Calculated properties

Within HSE06 hybrid DFT, the complex formed by aluminum-site zinc and aluminum-site zinc in α-Al2O3 (space group R-3c) (charge 0, spin 1, about Ci symmetry, nucleus: Zn with 6 O at 1.91 to 2.16 Å, part of the defect, 1.98 Å from the atom with the most spin, mean of 2 alike) (remark: HSE06, which gave the structure, may spread the hole too far; the isotropic part lacks core polarization) is found to have a ⁶⁷Zn isotropic hyperfine interaction A_iso of -27.6 MHz and a ⁶⁷Zn dipolar hyperfine coupling T (A∥ = a_iso + 2T) of 2.28 MHz.